Calculated properties

formula & case & method & remark & result \\
\hline
free pair of neutral cesium and rhenium atoms & lowest unrestricted SCF solution located & scalar-relativistic r2SCAN & - & number of unpaired electrons (n$_α$ − n$_β$) at r = 0.4 Å 0.00; number of unpaired electrons (n$_α$ − n$_β$) at r = 0.45 Å 0.00; number of unpaired electrons (n$_α$ − n$_β$) at r = 0.5 Å 0.00; number of unpaired electrons (n$_α$ − n$_β$) at r = 0.6 Å 2; number of unpaired electrons (n$_α$ − n$_β$) at r = 0.8 Å 0.00; number of unpaired electrons (n$_α$ − n$_β$) at r = 0.9 Å 0.00 \\
an isolated pair of neutral Sc and Mn atoms & lowest electronic state found, spin-unrestricted & scalar-relativistic CCSD(T) & unlike r2SCAN's & number of unpaired electrons (n$_α$ − n$_β$) at r = 1.3 Å 0.00 \\
free pair of neutral manganese and rubidium atoms & lowest unrestricted SCF solution located & scalar-relativistic r2SCAN & - & number of unpaired electrons (n$_α$ − n$_β$) at r = 3.25 Å 6; number of unpaired electrons (n$_α$ − n$_β$) at r = 3.5 Å 6 \\
an isolated pair of neutral Co and Br atoms & lowest electronic state found, spin-unrestricted & scalar-relativistic ωB97M-V & unlike r2SCAN's & number of unpaired electrons (n$_α$ − n$_β$) at r = 1 Å 0.00 \\
free pair of neutral cobalt and copper atoms & lowest unrestricted SCF solution located & scalar-relativistic MP2 & unlike r2SCAN's & number of unpaired electrons (n$_α$ − n$_β$) at r = 0.5 Å 0.00; number of unpaired electrons (n$_α$ − n$_β$) at r = 1.1 Å 2; number of unpaired electrons (n$_α$ − n$_β$) at r = 1.3 Å 0.00 \\
free pair of neutral lithium and magnesium atoms & lowest unrestricted SCF solution located & scalar-relativistic PBE0 & unlike r2SCAN's & number of unpaired electrons (n$_α$ − n$_β$) at r = 0.1 Å 1 \\
free pair of neutral nitrogen and indium atoms & lowest unrestricted SCF solution located & scalar-relativistic r2SCAN & - & number of unpaired electrons (n$_α$ − n$_β$) at r = 1 Å 0.00; number of unpaired electrons (n$_α$ − n$_β$) at r = 1.1 Å 0.00; number of unpaired electrons (n$_α$ − n$_β$) at r = 1.2 Å 0.00; number of unpaired electrons (n$_α$ − n$_β$) at r = 1.3 Å 0.00; number of unpaired electrons (n$_α$ − n$_β$) at r = 1.4 Å 0.00; number of unpaired electrons (n$_α$ − n$_β$) at r = 1.5 Å 0.00 \\
free pair of neutral sulfur and indium atoms & lowest unrestricted SCF solution located & scalar-relativistic r2SCAN & - & number of unpaired electrons (n$_α$ − n$_β$) at r = 0.7 Å 1; number of unpaired electrons (n$_α$ − n$_β$) at r = 0.8 Å 1; number of unpaired electrons (n$_α$ − n$_β$) at r = 0.9 Å 1; number of unpaired electrons (n$_α$ − n$_β$) at r = 1 Å 1; number of unpaired electrons (n$_α$ − n$_β$) at r = 1.1 Å 1; number of unpaired electrons (n$_α$ − n$_β$) at r = 1.2 Å 1 \\